Computed values

Task: estimate the GLLB-SC result for orthorhombic NaS (space group No. 64) (+0.75% [100]/[010] shear strain).
Answer: orientationally averaged effective hole mass (harmonic average) 1.778 m_0

Task: estimate the PBEsol+DMFT result for V (space group Im-3m) (+0.75% uniaxial strain along [111]).
Answer: calculated bandgap 0.0 eV
As measured, unstrained V (Im-3m) has a band gap of 0 eV (a metal, no gap).